We ran TASK on MgCrGaS4 in Imma and found that its highest spin magnetic moment among all atomic sites is 3.027 μB.
When a neutral Cr-on-Zr antisite (Cr_Zr) (site 3 of 3) in Zr6CrN7 in R-3m (42-atom supercell) is calculated with HSE12s, the highest spin magnetic moment among all atomic sites is 2.680 μB.
When layered perovskite K2NiF4(0 0 1) surface (19.4 Å thin film) is calculated with hybrid DFT (HSE06) (remark: not the ground state), the highest spin magnetic moment among all atomic sites is 1.768 μB.
When Li3IrO4 in P-1 is calculated with DFT (r2SCAN), the highest spin magnetic moment among all atomic sites is 0.908 μB.
We ran HLE16 on the (110) surface of VMnAl2 in F-43m (8.3 Å film) and found that its highest spin magnetic moment among all atomic sites is 4.168 μB.
We ran PBEsol+U on a (001)-oriented film of Tm (about 8 Å thick, with zirconium in place of the outermost thulium) and found that its highest spin magnetic moment among all atomic sites is 1.300 μB.
We ran HISS on TbAgTe2(1 0 0) surface in P-421m (3.5 Å thin film) (remark: not the ground state) and found that its highest spin magnetic moment among all atomic sites is 6.014 μB.
When NaCrSe2(11-20) surface in R3m (9.3 Å thin film) is calculated with HSE03, the highest spin magnetic moment among all atomic sites is 3.249 μB.
We ran r2SCAN+rVV10 on Ta2VO6 in P42/mnm (remark: not the ground state) and found that its highest spin magnetic moment among all atomic sites is 2.194 μB.
When perovskite GdNiO3 in Pnma is calculated with HISS, the highest spin magnetic moment among all atomic sites is 6.932 μB.
When P substituting for O (P_O) in melilite-type Sr2MnGe2OS6 (substituted fraction x = 1/4) is calculated with r2SCAN+rVV10 (remark: not the ground state), the highest spin magnetic moment among all atomic sites is 4.315 μB.
We ran HSE12 on AcCuF6(11-20) surface in R-3m (10.7 Å thin film) and found that its highest spin magnetic moment among all atomic sites is 1.253 μB.
When Mn2Sn3O8 in C2/m is calculated with DFT-LDA, the highest spin magnetic moment among all atomic sites is 4.337 μB.
When Si31Cl in R3m is calculated with MS0 (remark: doubtful: the moment doesn't fit the electron count, so bands are partly filled on this k-mesh), the highest spin magnetic moment among all atomic sites is 0.044 μB.
When ZrMoO4(1 1 0) surface in I41/amd (3.5 Å thin film) is calculated with TM, the highest spin magnetic moment among all atomic sites is 1.618 μB.
When MnNiF6 in R-3 is calculated with optB88-vdW, the highest spin magnetic moment among all atomic sites is 2.712 μB.